According to r²SCAN, triclinic Y4Zr3O12 (space group P-1, No. 2) has a shear modulus of 81 GPa and a Young's modulus of 210 GPa.